When N incorporated on the O sublattice in HZO [P2₁] (chemically ordered alloy, host site 2a with 2 Zr/1 Hf/1 O coordination, d_avg = 2.21 Å) is calculated with r2SCAN with HSE06 band edges (remark: the host's gap may be too narrow; this method missed its lab check), the charge-state transition level (4+/3+) referenced to the VBM is 0.89 eV, the charge-state transition level (4+/3+) under the CBM is 4.81 eV, the charge-state transition level (0/−) referenced to the VBM is 2.19 eV and the charge-state transition level (0/−) under the CBM is 3.52 eV.